Compound	Symmetry	System	Theory	Remark	Result
magnesium germanium nitride	Cm	Al$_{Ge}$, site 2a at 0.75 0 0.27	DFT-HSE06	further charges may be stable	acceptor ionization energy (0/-1) 0.39 eV; acceptor level (0/-1) below E$_c$ 2.36 eV
Pt$_2$Sr$_3$Ba	C2/m	-	r²SCAN+rVV10	-	exfoliation energy per unit area 39.2 meV Å⁻²; E$_{exfol}$/atom 221 meV atom⁻¹; Fermi-level DOS of the isolated layer 0.72 per eV per atom; work function of the layer 2.66 eV; monolayer total magnetic moment 0.62 μB per formula unit
Zn$_2$GeSiAs$_4$(110) surface	I$\bar{4}$	ZnGeAs$_2$ termination above ZnSiAs$_2$, from the bulk band edges	DFT-r2SCAN	-	conduction band minimum below the vacuum level 4.12 eV
cubic yttria	-	N$_{O}$–Si$_{Y}$ center	DFT-HSE06	N_O–Si_Y(+5) has rearranged away from the named sites; N_O–Si_Y(+5) may not be converged	pairing energy (isolated defects minus complex) for (N$_{O}$–Si$_{Y}$)$^{•••••}$ formed from N$_{O}^{••••}$ + Si$_{Y}^{•}$ 0.98 eV
ZrCo$_{0.25}$Fe$_{0.75}$Si	Pnma	random solid solution	DFT-r2SCAN	-	ΔH$_f$ -0.71 eV atom⁻¹
Mn$_2$CaGe$_2$	I4/mmm	neutral Vac$_{Mn}$, Mn-rich	DFT-r2SCAN	-	formation energy before relaxation 1.52 eV; change in net magnetic moment 3.9 Bohr magnetons
Ir$_2$CaBa$_7$O$_{12}$(01$\bar{1}$2) surface	R32	2 Ba (out of Ba$_3$Ca) termination above O, from the bulk band edges	DFT-HSE06	The ionisation energy lies outside the usual range, so it may be wrong	ionisation energy 1.91 eV
ZnYPO(0001) surface	R$\bar{3}$m	Zn termination above P, from the bulk band edges	DFT-HSE06	-	ionisation energy 4.52 eV
Au$_2$SrO$_4$	I4$_1$/a	Cl$_{O}$	r²SCAN with HSE06 band edges	-	unpaired electron count at charge +1 0.00; unpaired electron count at charge 0 1; unpaired electron count at charge -1 2
IrTi$_2$(110) surface	I4/mmm	IrTi2 termination above IrTi2	DFT-r2SCAN	-	direction-averaged surface stress (tensile positive) 2.2 N/m
Ba2V2O7	P-1	neutral O vacancy, site 2i at 0.09 0.44 0.7, O-rich	DFT-r2SCAN	-	ΔE$_f$ 4.87 eV
lithium peroxide	C2/m	neutral Vac$_{O}$, O-rich	DFT-r2SCAN	-	formation energy before relaxation 1.68 eV; change in net magnetic moment 0.0 Bohr magnetons